{"compound": "a-InGaZnO (In:Ga:Zn = 1:1:2)", "system": "H atom (neighbours Zn at 1.82 Å (which has 5 O), In at 1.93 Å (4 O); nearest O at 2.48 and 2.50 Å) at interstitial H (charge -1; as H on metal; nearest metals Zn at 1.8 Å, In at 1.9 Å, Zn at 2.9 Å, Ga at 3.0 Å and Zn at 3.2 Å)", "method": "HSE06 on r2SCAN geometries", "remark": "such values missed their lab check, which had only other elements; a learned potential made the glass; usually not the lowest form at this charge", "C_Q (e²qQ/h) of ²H [MHz]": 0.034, "η_Q": 0.70}
{"compound": "indium zinc oxide (amorphous, 5 In per 1 Zn)", "system": "In atom (bonded to 5 O at 2.05 to 2.23 Å) (the lower in coupling of 2 such), defect-free, quenched sample 2", "method": "HSE06 on r2SCAN geometries", "remark": "such values missed their lab check, which had only other elements; a learned potential made the glass", "¹¹⁵In quadrupole coupling C_Q (eQV_zz/h) [MHz]": 187}
{"compound": "Ga-substituted m-phase Hf0.5Zr0.5O2 (P21/c) with a Ga cation fraction of 12.5% and a compensating O-vacancy fraction of 3.12%", "system": "clamped to the polar phase's (111) plane at 0% biaxial strain, in its own lowest orientation, one quasi-random Hf14Zr14Ga4O62 cell", "method": "DFT (PBEsol)", "remark": "not checked against measurements; the monoclinic phase is strongly distorted", "calculated energy band gap (counting any defect levels) [eV]": 3.7}
{"compound": "aqueous cleavage of the Ge-O bond of Ge(OH)3-OSiH3 (a cluster model of SiGe's oxide) by HO2⁻ (keeping its O-O bond)", "system": "3 further explicit waters, etchant at 1 mol/L, associative path", "method": "ωB97M-V/C-PCM//B3LYP-D4", "remark": "this method missed its lab check", "reactant-complex free energy at 25 °C, referenced to the free reactants [kJ mol⁻¹]": -16.1, "free energy of the Ge–O bond-forming transition state TS1 relative to the isolated reactants at 25 °C [kJ mol⁻¹]": 0.2, "G_rel of the intermediate (adduct, 25 °C, separated reactants as reference) [kJ mol⁻¹]": -37.0, "Gibbs energy of the Ge–O cleavage transition state (TS2) at 25 °C measured from the reactants at infinite separation [kJ mol⁻¹]": 12.4, "G_rel of the product complex (25 °C, reference: infinitely separated reactants) [kJ mol⁻¹]": -12.0}
{"compound": "the aqueous cleavage of the Si-Si bond of SiH(SiH3)F-SiH3 (a cluster model of silicon) by water", "system": "3 further explicit waters, in pure water, associative path", "method": "ωB97M-V/C-PCM//B3LYP-D4", "remark": "this method missed its lab check; the change with temperature is unreliable", "log10 of the reaction rate per bond in 1/s from the Eyring equation for pure water at 80 °C": -3.5, "log10 of the reaction rate per bond in 1/s from the Eyring equation for pure water at 160 °C": -1.9}
{"compound": "pristine rutile TiO2(110)", "system": "etch step HBr(g) → Br (on 1 Ti) + H (on 1 O) (HBr splitting its H-Br bond, starting over Ti and O), 1.15 nm² cell", "method": "HSE06-D3(BJ)//r2SCAN+rVV10", "remark": "not checked against measurements; sensitive to the slab's thickness", "energy of reaction, separated reactants to product [eV]": -1.72}
{"compound": "ZrHfO4", "space_group": "P2_1, no. 4", "system": "Zn(i), an ordered alloy", "method": "r2SCAN meta-GGA", "zinc Bader net charge at a total defect charge of +2 [e]": 1.23, "zinc Bader net charge at a total defect charge of 0 [e]": 0.45}
{"compound": "Si", "space_group": "Fd-3m, no. 227", "system": "interstitial silicon atom at a pure-edge Lomer dislocation, Burgers vector 1/2⟨110⟩, line along ⟨110⟩, glide plane (001), core structure: 5/7 ring, one defect per 15.4 Å of line", "method": "r2SCAN meta-GGA", "remark": "this method missed its lab check; the crystal between the cell's cores is strongly sheared", "segregation energy to the dislocation with E_F at VBM + 0.21 eV, sign chosen so that positive means attraction [eV]": 1.64, "segregation energy to the dislocation with E_F at VBM + 0.54 eV, sign chosen so that positive means attraction [eV]": 2.30}
{"compound": "Dy2O3", "space_group": "Ia-3, no. 206", "system": "As(O)", "method": "G0W0@r2SCAN + r2SCAN relaxation energies", "remark": "the host's gap may be too narrow; not converged with the cell's size; not checked against measurements; 4f levels left out", "trap level E_t − E_v (-/+) [eV]": 3.63}
{"compound": "W(110) (clean surface)", "system": "reaction [C2H5O]* + Mo(PhEt)2 → [C2H5O]Mo(PhEt)* + PhEt (Mo(PhEt)2 = bis(ethylbenzene)molybdenum) at a full inhibitor layer of ethanol (bound by EtOH → C2H5O* + ½ H2; 6.7 per nm²), less one molecule per cell,, 1.48 nm² cell", "method": "rev-vdW-DF2//r2SCAN+rVV10", "remark": "not checked against measurements; the reference layer relaxed to a lower form", "ΔE, separated reactants → separated products [eV]": 2.66}
{"compound": "β-Ga2O3:Cl (C2/m, [Cl] = 6.3×10²⁰ cm⁻³, on 1.11% of O sites)", "system": "periodic array of neutral dopants, site beside 3 Ga (1 of them tetrahedral), at the undoped r2SCAN lattice, no spin-orbit coupling", "method": "LAK on r2SCAN geometries", "remark": "the same calculation in HSE06 missed its lab check", "calculated doping-induced band gap change between the host-like band edges [eV]": 0.007}
{"compound": "gas-phase ion-pair formation e⁻ + GeCl3(OSiMe3) → GeCl3⁻ + OSiMe3⁺ (rearranged) + e⁻", "method": "PBE0-D3(BJ)//ωB97X-D3(BJ)", "remark": "not checked against measurements", "thermochemical threshold at 0 K [eV]": 6.53}